Calculated properties

crystal; symmetry; case; theory; total magnetic moment per atom [Bohr magnetons per atom]
Fe2La2O3S2; #139; +2.4% uniaxial strain along [110], other dimensions held; DFT (r2SCAN); 0.89
Cu3MnSe2Te2; #35; -; DFT (PBEsol); 0.25